Calculated properties

r²SCAN gives Al5Ga6InO18 (space group P1) a median energy of the optical transitions of 11.18 eV and an energy of mixing from InGaO3 and AlGaO3 in the P61 structure of 9.371 meV/atom.